InAlP$_2$ (space group P-4m2) with 12.5% of the In atoms replaced by Zn (1.4×10²¹ cm⁻³), ordered alloy, periodic dopants in charge state q = 0, undoped lattice parameters from r2SCAN, w/o SOC / HSE06 on r²SCAN geometries (remark: not checked against measurements) / Fermi level below the valence band edge (undoped host with as many holes in rigid bands) 0.306 eV / density of states at the Fermi level (undoped host with as many holes in rigid bands) 9e+21 per eV per cm³
InP (space group F-43m) doped with Hg to 1.2×10²¹ cm⁻³ (6.25% substitution of In), without spin-orbit coupling, r2SCAN+rVV10 cell size and shape kept as before doping, periodically spaced neutral dopants / TASK on r²SCAN geometries (remark: not checked against measurements) / Fermi level below the valence band edge (undoped host with as many holes in rigid bands) 0.286 eV / density of states at the Fermi level (undoped host with as many holes in rigid bands) 6.8e+21 per eV per cm³
2H-MoSe2 (P63/mmc) with Sb on 1% of the Se sites (3.2×10²⁰ cm⁻³), bulk layered crystal, periodic array of neutral dopants, at the undoped r2SCAN+rVV10 lattice, no spin-orbit coupling / TASK on r²SCAN+rVV10 geometries (remark: not checked against measurements) / Fermi level below the valence band edge (undoped host with as many holes in jellium) 0.190 eV
GaP (F-43m) with Ge on 6.25% of the P sites (1.5×10²¹ cm⁻³), periodic array of neutral dopants, at the undoped r2SCAN lattice, no spin-orbit coupling / DFT-r2SCAN (remark: not checked against measurements) / Fermi level below the valence band edge 0.276 eV / Fermi level below the conduction band edge 1.903 eV
AlP (space group F-43m) doped with Mg to 1.5×10²¹ cm⁻³ (6.25% substitution of Al), periodically repeated neutral dopants, lattice constants fixed at the undoped r2SCAN values, no SOC / DFT-r2SCAN (remark: not checked against measurements) / Fermi level below the valence band edge (undoped host with as many holes in jellium) 0.206 eV
GaAlAs$_2$ (space group P-4m2) with 6.25% of the As atoms replaced by C (1.4×10²¹ cm⁻³), ordered alloy, periodic dopants in charge state q = 0, undoped lattice parameters from r2SCAN, w/o SOC / LAK on r²SCAN geometries (remark: not checked against measurements) / Fermi level below the valence band edge (undoped host with as many holes in jellium) 0.284 eV
InSb (F-43m) at a substitutional Cd doping level of 4.5×10²⁰ cm⁻³ (In-site dopant fraction x = 3.12%), without spin-orbit coupling, r2SCAN+rVV10 cell size and shape kept as before doping, periodically spaced neutral dopants / TASK on r²SCAN geometries (remark: not checked against measurements) / Fermi level below the valence band edge (undoped host with as many holes in rigid bands) 0.210 eV / density of states at the Fermi level (undoped host with as many holes in rigid bands) 3.4e+21 per eV per cm³
AlSb (F-43m) at a substitutional Ge doping level of 2.7×10²⁰ cm⁻³ (Sb-site dopant fraction x = 1.56%), without spin-orbit coupling, r2SCAN+rVV10 cell size and shape kept as before doping, periodically spaced neutral dopants / TASK on r²SCAN geometries (remark: not checked against measurements) / Fermi level below the valence band edge (undoped host with as many holes in rigid bands) 0.115 eV / density of states at the Fermi level (undoped host with as many holes in rigid bands) 3.5e+21 per eV per cm³